clean Mo(110) surface, reaction MoOF4 → MoOF3* + F* at a full inhibitor layer of bis(dimethylamino)dimethylsilane (bound by SiMe2(NMe2)2 → SiC6H17N2* + ½ H2; 2.0 per nm²), less one molecule per cell,, surface cell area 1.54 nm² / r2SCAN+rVV10 / net Bader charge of the reacting F atom at the TS -0.75 e
fluorinated alpha-Al₂O₃(0001), 15.3 F/nm², ligand transfer F* + HBr → Br* + HF, which hands Br to a top Al atom (originally bonded to 3 O and 3 F), 1.37 nm² supercell / r2SCAN+rVV10 / Bader charge of the reacting F at the TS -0.77 e / Bader charge of the reacting H at the TS 0.68 e / Bader charge of the reacting Br at the TS -0.68 e
Rh(111) with 4.0×10¹⁴ cm⁻² F adsorbed on the terrace, etch step *RhF3 + *F → RhF4(g) (the Rh is an adatom, and takes F from the terrace), 0.99 nm² supercell / r2SCAN+rVV10 (remark: r2SCAN+rVV10's magnetism here may be an artefact) / Bader charge of the reacting F at the TS -0.62 e
α-cristobalite SiO₂(101) slab with a surface concentration of 4.9 F atoms per nm², ligand transfer F* + SiCl2(CH3)2 → Cl* + SiFCl(CH3)2, which hands Cl to a top Si atom (originally bonded to 3 O and 1 F), 1.63 nm² supercell / r2SCAN+rVV10 / Bader charge of the reacting F at the TS -0.91 e / Bader charge of the reacting Cl at the TS -0.73 e
Ru(0001) with 4.0×10¹⁴ cm⁻² F adsorbed on the terrace, etch step *RuF3 + *F → RuF4(g) (the Ru is an adatom, and takes F from the terrace), 1.01 nm² supercell / r2SCAN+rVV10 (remark: a structure isn't fully relaxed) / Bader charge of the reacting F at the TS -0.63 e